Calculated properties

tetragonal Rb2KAuO (P4/mmm) / PBE (remark: doubtful: it includes the strain energy of another functional's geometry) / E_mix (ref. K3AuO and Rb3AuO, both Pm-3m) 1.469 meV atom⁻¹